Calculated properties

The point defect Si_Ge (next to 1 Ni, 3 Ru and 5 Ti) in Ti2RuNiGe2 (space group Pmn2_1) (1 in 8) was studied in r2SCAN, where its lattice constant a equals 3.809 Å, its lattice constant b equals 6.283 Å, its lattice constant c equals 7.226 Å, its mean distance from the doped site to its 9 nearest neighbours equals 2.522 Å and its change in volume per atom equals -0.719 %.
The point defect Ni_Ag in hcp silver (1 in 36) was studied in r2SCAN, where its lattice constant a equals 2.893 Å, its lattice constant c equals 4.736 Å, its mean distance from the doped site to its 12 nearest neighbours equals 2.844 Å and its change in volume per atom equals -1.111 %.
Co substituting for Mn in ZrTi3Mn2 (space group P4/mmm) (12.5% Co) was studied in r2SCAN, where its lattice constant a equals 3.003 Å, its lattice constant c equals 10.24 Å, its mean distance from the doped site to its 8 nearest neighbours equals 2.583 Å and its change in volume per atom equals -0.407 %.
Within r2SCAN, Nb substituting for Zr in Zr2TiIr2In3 (space group Amm2) (1 in 6) is found to have a lattice constant a of 3.155 Å, a lattice constant b of 12.98 Å, a lattice constant c of 7.470 Å, a mean distance from the doped site to its 12 nearest neighbours of 2.989 Å and a change in volume per atom of -1.170 %.
AuAgF6 (space group P312) was studied in r2SCAN, where its lattice constant a equals 5.135 Å and its lattice constant c equals 5.142 Å.
The point defect Nb_Mg in AlB2-type magnesium diboride (space group P6/mmm) (12.5% Nb) was studied in r2SCAN, where its lattice constant a equals 3.068 Å, its lattice constant c equals 3.482 Å, its mean distance from the doped site to its 12 nearest neighbours equals 2.469 Å and its change in volume per atom equals -0.815 %.
Within PBEsol, the point defect Zn_Ag in AgC2N2H4S (space group P-1) (1 in 6) is found to have a lattice constant a of 5.977 Å, a lattice constant b of 6.327 Å, a lattice constant c of 7.066 Å, a mean distance from the doped site to its 2 nearest neighbours of 1.998 Å and a change in volume per atom of 0.413 %.
Within r2SCAN, Fe2GaB2 (space group Cmmm) is found to have a lattice constant a of 2.915 Å, a lattice constant b of 10.89 Å, a lattice constant c of 2.886 Å, a density of 7.363 g/cm³, a mean distance to the nearest neighbour of 2.001 Å and a mean distance from Ga to its 2 nearest neighbours of 2.253 Å.